| formula | space group | functional | GH [GPa] | isotropic Young's modulus in the Voigt–Reuss–Hill (VRH) scheme [GPa] | second-order elastic constant C11 [GPa] | second-order elastic constant C12 [GPa] | second-order elastic constant C13 [GPa] | second-order elastic constant C33 [GPa] |
|---|---|---|---|---|---|---|---|---|
| ordered Sc0.5In0.5N | No. 166 | PET-OMAD-S+D3(BJ) (machine-learned potential) | 114.5 | 288.8 | 391.7 | 130.8 | 104.0 | 358.7 |
| ordered AlP0.5As0.5 | No. 160 | GFN1-xTB (tight binding) | 32.63 | 84.45 | 120.0 | 46.65 | 38.28 | 128.8 |